DFT results

formula; space group; system; functional; result
ScHfMo4; F-43m; -; HSE; lowest zone-center optical phonon frequency (negative if imaginary) 142.5 1/cm
CoPdNiCs2S4; #12; -; PBEsol+SOC; net magnetization 0.1 Bohr magnetons per atom
ZnCuY2As2O2; #115; under biaxial strain of +2.4% in the (110) plane; r²SCAN; theoretical energy band gap 0.0 eV
Ba3Sr; Cmmm; -; GGA-PBEsol; volume 56 Å³/atom
Zn3Co6Mo2Cr; #65; -; HSE; ΔEf 0.5 eV atom⁻¹
Ti2ZrS3Se3; #156; -; HSE06+D3(BJ); mean density of states in a window of roughly ±0.2 eV centred on EF 0.097 states/eV per atom
δ-SnAu; #194; uniaxially strained by +3% along [1-100]; HSE; "mean density of states in a window of roughly ±0.2 eV centred on EF 0.316 states/eV per atom; average Fermi velocity 11.45 10⁵ m/s; E_strain 1.368 meV per atom; uniaxial stress (tension positive) 0.987 GPa"
In3Y6PN2; #12; lattice fixed to that of Sc6In3PN2; HSE12s; theoretical energy band gap 0.0 eV